| crystal | symmetry | system | theory | remark | highest optical phonon frequency at Γ [cm^-1] |
|---|---|---|---|---|---|
| hexagonal Rh3W | P63/mmc | - | SOGGA | without LO-TO splitting | 259 |
| orthorhombic C4MgSr | Cmmm | - | PBEsol | without LO-TO splitting | 1932 |
| monoclinic Cu4Ga2NiPt5 | C2/m | at 4 GPa | PBEsol | without LO-TO splitting | 253 |
| Cu3TaS2Te2 | Cmm2 | - | PET-OMat-S (machine-learned potential) | without LO-TO splitting | 390 |
| tetragonal Br2CsF2Rb | I4mm | at 3 GPa | PBEsol | without LO-TO splitting | 313 |
| monoclinic S2Sn5Te3 | Cm | under biaxial strain of +1% in the (001) plane | r2SCAN | without LO-TO splitting | 226 |
| tetragonal AlAu3Pd4 | I4/mmm | - | PBEsol | without LO-TO splitting | 234 |
| Cu6TaVTe8 | P-4m2 | - | PET-OMat-S (machine-learned potential) | without LO-TO splitting | 288 |
| orthorhombic Ag2AlLa2 | Immm | at the lattice parameters of Ca2Ag2Al | r2SCAN | without LO-TO splitting | 280 |
| cubic AsPtZn | F-43m | at the lattice parameters of MgPtAs | PBEsol | without LO-TO splitting | 141 |
| tetragonal Ca3O6Sc2 | I4/mmm | at the lattice parameters of Ca3Al2O6 | PBEsol | without LO-TO splitting | 824 |
| tetragonal La3RuZn2 | P4/mmm | (001) biaxial strain, ε∥ = -2.4%, ε⊥ = 0 | HISS | without LO-TO splitting | 150 |